When a C atom (bonded to 3 H and Si; one of 3 alike) of intact adsorbed SiMe3(NMe2) on bare AlN(10-10) (coverage 1.08 per nm²) is calculated with r2SCAN+rVV10 (remark: at best metastable, as a reacted form is lower), the C-H bond distance is 1.09 angstrom, the C-Si bond distance is 1.86 angstrom and the perpendicular height above the outermost heavy atom of the adsorbate-free substrate is 2.8 angstrom.